Computed values

Formula, Case, Theory, Remark, d_NN(Fe–Zn) at q = 0 [Å], d_NN(Fe–Zn) at q = -1 [Å]
zinc telluride (ZnTe), Fe interstitial, r²SCAN+rVV10, the guest may have taken a host atom's site, 2.37, 2.44